Calculated properties

crystal & system & method & remark & LTC at 300 K with the defect modelled solely by its mass difference ΔM [W m-1 K-1] \\
\hline
4H-silicon carbide & lithium dopant on a silicon site, 4H polytype, quasicubic silicon site, -3 charge state, defect density 1 × 10²⁰ cm⁻³, without phonon-electron scattering, orientational average & PBEsol (partly with r²SCAN force constants) + T-matrix and Boltzmann transport & the same calculation in r2SCAN missed its lab check on dopants that give free carriers & 354 \\